First-principles data

HgGeCl6, sheet
functional: LDA
valence band maximum below the vacuum level: 7.57 eV

Ag2Li in P2/m
functional: optB86b-vdW
DOS within ~0.2 eV of E_F: 0.251 states/eV per atom

Pd2SSe2Te, two-dimensional crystal
functional: HSE06
remark: doubtful: the step to a band edge, which was taken from another method's bands, may not hold here
electron affinity (EA): 3.86 eV

Mg2CdO3 in C2/m
functional: PBEsol
length of lattice vector a: 13.59 angstrom
lattice parameter b: 3.096 angstrom
lattice constant c: 6.262 angstrom
density ρ: 5.425 g/cm^3
average nearest-neighbour interatomic distance: 2.128 angstrom
lattice angle β of the conventional cell: 103.8 deg

delafossite CoO2Pd in R-3m, (11-20) face, slab thickness = 4.2 Å
functional: PBE
DOS within ~0.2 eV of E_F: 0.808 states/eV per atom

MgS2Se2Zn3 in P3m1, (11-20) face, slab thickness = 9.8 Å
functional: TPSS
electron affinity (EA): 3.34 eV

MoReS7SeW2, two-dimensional crystal
functional: r2SCAN
maximum site-projected spin moment: 0.485 μ_B

C5Nb3W3 in Cm
functional: PBEsol
ΔE_f: -0.33 eV/atom

Au3Zn in Pm-3m
functional: PBEsol
length of lattice vector a: 4.021 angstrom
density ρ: 16.76 g/cm^3
average nearest-neighbour interatomic distance: 2.844 angstrom
shortest interatomic distance d_min: 2.844 angstrom

N4Nb3Ta in Pmm2, point defect V(Nb)× (site 1 of 3), 32-atom supercell, elemental reference states
functional: RPBE
remark: doubtful: it includes the strain energy of another functional's geometry
energy of formation: 2.91 eV

Pb3S3SeSn in Pm-3m
functional: PBE
remark: doubtful: the cell and its end members may not have kept one structure
ΔE_mix vs. Pm-3m Pb4SeS3 and Pm-3m Sn4SeS3: 9.717 meV atom⁻¹

BiITe in P6_3mc
functional: rVV10
conduction-band effective mass: 0.31 mₑ

T′-CuLa2O4 in I4/mmm, (100) face, slab thickness = 9.9 Å
functional: PBEsol
electron work function: 4.33 eV

CN2Zr3 in P-3m1
functional: PBE
volume: 12.5 Å3/atom

Ba3Hf2O9Zr in P4/mmm, point defect Bi(Hf), 1 in every 4 substituted
functional: PBEsol+U
remark: doubtful
net spin magnetisation per cell: 0.239 μ_B
maximum site-projected spin moment: 0.044 μ_B

wurtzite MgO, (11-20) face, slab thickness = 16.5 Å
functional: r2SCAN
valence band maximum below the vacuum level: 5.87 eV
experiment: MgO (Fm-3m): ionisation energy 6.7 eV (MIES)

InSe in R3m, two-dimensional crystal, thickness of 2 layers
functional: r2SCAN
valence band maximum below the vacuum level: 5.91 eV

HgNa4P2 in R-3m, point defect V(Na)× (10-fold site), 28-atom supercell, elemental reference states
functional: r2SCAN
energy of formation: 1.99 eV

IrO2 in P42/mnm, neutral O vacancy, 24-atom cell, Ir-rich
functional: BLYP
remark: doubtful: it includes the strain energy of another functional's geometry
energy of formation: 1.82 eV

GeO6SnZn2 in R3, point defect Ge(Zn)× (site 2 of 2), periodic cell with 40 atoms
functional: PBE
calculated largest spacing between adjacent energy levels near the Fermi level: 0.814 eV
calculated E_gap (HOMO-LUMO): 0.479 eV

GeN2OSi in Cm
functional: PBE
volume: 13.2 Å3/atom

AsNa in P2_12_12_1, (100) face, slab thickness = 14.8 Å
functional: vdW-DF-cx
remark: doubtful: it includes the strain energy of another functional's geometry
surface energy per unit area: 0.61 J m⁻²

Ag in Fm-3m, (111) face, slab thickness = 7.0 Å
functional: WC
DOS within ~0.2 eV of E_F: 0.301 states/eV per atom

Al2Cl3Ga2P3 in C2, (100) face, slab thickness = 20.5 Å
functional: vdW-DF-C09
remark: doubtful: it includes the strain energy of another functional's geometry
surface energy per unit area: 0.72 J m⁻²